Crystal, Space group, System, Method, Remark, Result
Ba3Ca4, I4/mmm, -, BEEF-vdW, doubtful: it includes the strain energy of another functional's geometry, enthalpy of formation 0.03 eV atom⁻¹
Hf2ZrAgN, P4/mmm, "neutral Ag-site vacancy (V(Ag)), 30-atom cell", HSE06 hybrid DFT, -, density of states within about 0.4 eV of the Fermi energy 0.587 states/eV per atom
ordered HfTa1.5Nb1.5C4, C2/m, -, HSE12, -, density of states within about 0.4 eV of the Fermi energy 0.252 states/eV per atom
KHO, P2_1/c, -, DFT-LDA, "doubtful: the cells may differ in a second way, such as a distortion that only some of them made, so their differences needn't come from the stated change", computed maximum gap around the Fermi energy 3.533 eV; computed energy of the lowest unoccupied state relative to the highest occupied state 3.533 eV